First-principles data

LaO$_{6}$SbSr$_{2}$ (P2$_{1}$/c, #14) by DFT (r2SCAN) → bulk modulus 130 GPa
AlMn$_{2}$ (I4/mmm, #139) by OFR2 → density 6.74 g/cm³, states at Fermi level 0.91 per eV per atom
MgSi (P21/m) by DFT (r2SCAN) → shear modulus 37 GPa, Young's modulus 93 GPa
CaNiMoO6 (P-1) by r2SCAN+U → energy above competing phases 94 meV/atom
Ga$_{3}$S$_{7}$ (Cc, #9) by r2SCAN+rVV10 → energy of formation -0.54 eV per atom
C$_{3}$GaNb$_{4}$ (P6$_{3}$/mmc, #194) by DFT (r2SCAN) → volume 12.9 Å³ per atom
Ga$_{2}$SiTe$_{5}$ (P2$_{1}$, #4) by r2SCAN+rVV10 → net moment 0.00 μB per atom
Co2ZnSi (P4/mmm) by DFT (r2SCAN) → shear modulus 99 GPa, Young's modulus 254 GPa